Simulation summary

cubic NbNiSi (F-43m, #216), hafnium dopant on a niobium site (HfNb), 1 in every 8 substituted
functional: GGA-PBE
substitutional energy: -1.31 eV